{"formula": "LaAg2Si2", "sg": "I4/mmm", "xc": "GGA-PBEsol", "formation energy [eV/atom]": -0.54}
{"formula": "LiNiSn", "sg": "Pnma", "xc": "r²SCAN", "formation energy [eV/atom]": -0.29}
{"formula": "LuCoGa5", "sg": "P4/mmm", "xc": "r²SCAN", "formation energy [eV/atom]": -0.43}
{"formula": "V3P", "sg": "P42/n", "xc": "r²SCAN", "formation energy [eV/atom]": -0.74}
{"formula": "Tm5Ir19P12", "sg": "P-62m", "xc": "r²SCAN", "formation energy [eV/atom]": -0.89}
{"formula": "Ge2SeS", "sg": "R3m", "xc": "rev-vdW-DF2", "formation energy [eV/atom]": -0.27}
{"formula": "MgAl2Se4", "sg": "I-4", "xc": "r²SCAN+rVV10", "formation energy [eV/atom]": -1.15}
{"formula": "Hf7SiO16", "sg": "P1", "xc": "r²SCAN", "formation energy [eV/atom]": -3.62}
{"formula": "palmierite-type Ba3Nb2O8", "xc": "r²SCAN+rVV10", "formation energy [eV/atom]": -3.21}
{"formula": "CaGd4O7", "sg": "P-1", "xc": "r²SCAN", "formation energy [eV/atom]": -3.60}
{"formula": "Cu2MgSiSe4", "sg": "Pmn21", "xc": "r²SCAN", "formation energy [eV/atom]": -0.64}
{"formula": "YTi2Ga4", "sg": "I4/mmm", "xc": "r²SCAN", "formation energy [eV/atom]": -0.61}
{"formula": "Mn2GaSi", "sg": "I4mm", "xc": "r²SCAN", "formation energy [eV/atom]": -0.12}
{"formula": "Pt3PbSnSe2", "sg": "R-3m", "case": "no spin", "xc": "r²SCAN+rVV10", "formation energy [eV/atom]": -0.31}
{"formula": "In4GeSb2Te", "sg": "I-42m", "xc": "r²SCAN", "formation energy [eV/atom]": -0.24}
{"formula": "HfSe3", "sg": "P21/m", "xc": "r²SCAN", "formation energy [eV/atom]": -1.16}